{"compound": "tetragonal Fe3Al5(110) surface", "space_group": "P4/mmm", "system": "d_slab = 8.3 Å", "method": "MEAM (force field)", "surface energy γ [J m⁻²]": 1.17}
{"compound": "rhombohedral InAl3BAs5(11-20) surface", "space_group": "R3m", "system": "d_slab = 3.9 Å", "method": "r2SCAN", "surface energy γ [J m⁻²]": 0.46}
{"compound": "Au7In6Sb2", "space_group": "P-3m1", "system": "(0001) surface, 18.7 Å film", "method": "r²SCAN+SOC", "remark": "doubtful: it includes the strain energy of another functional's geometry", "surface energy γ [J m⁻²]": 0.39}
{"compound": "tetragonal hafnia(101) surface", "system": "d_slab = 11.7 Å", "method": "SevenNet-l3i5 (machine-learned potential)", "surface energy γ [J m⁻²]": 1.07}
{"compound": "monoclinic MnFeS3(110) surface", "space_group": "P21/m", "system": "d_slab = 11.2 Å", "method": "HSE06", "remark": "doubtful: it includes the strain energy of another functional's geometry", "surface energy γ [J m⁻²]": 1.01}
{"compound": "rhombohedral ordered InP0.75As0.25(11-20) surface", "space_group": "R3m", "system": "d_slab = 4.2 Å", "method": "HSE06", "surface energy γ [J m⁻²]": 0.50}
{"compound": "hexagonal InSn(11-20) surface", "space_group": "P-6m2", "system": "d_slab = 4.9 Å", "method": "r2SCAN", "remark": "doubtful: it includes the strain energy of another functional's geometry", "surface energy γ [J m⁻²]": 0.34}
{"compound": "orthorhombic TiRu6Al5(010) surface", "space_group": "Cmmm", "system": "d_slab = 12.7 Å", "method": "PET-MAD-S 1.6 (machine-learned potential)", "surface energy γ [J m⁻²]": 2.36}
{"compound": "YTiNbIr2", "space_group": "I-4m2", "system": "(100) surface, 4.3 Å film", "method": "HSE06", "remark": "doubtful: it includes the strain energy of another functional's geometry", "surface energy γ [J m⁻²]": 1.96}
{"compound": "Ca2RhIn3", "space_group": "P63/mmc", "system": "(10-10) surface, 10.2 Å film", "method": "PBEsol", "surface energy γ [J m⁻²]": 0.80}
{"compound": "rhombohedral Fe3Ga2(11-20) surface", "space_group": "R-3m", "system": "d_slab = 4.0 Å", "method": "vdW-DF-cx", "remark": "doubtful: it includes the strain energy of another functional's geometry", "surface energy γ [J m⁻²]": 2.06}
{"compound": "NbW3Mo6", "space_group": "P21/m", "system": "(010) surface, 8.9 Å film", "method": "HSE12s", "remark": "doubtful: it includes the strain energy of another functional's geometry", "surface energy γ [J m⁻²]": 3.44}